DFT results

PBEsol gives the Ca4InSb(101) surface in No. 123 (film 12.9 angstroms in thickness) an E_vac − E_CBM of 1.1 eV.
MS1 predicts that the ordered AlP0.5As0.5(100) surface in No. 31 (film 9.8 angstroms in thickness) has an E_vac − E_CBM of 3.7 eV.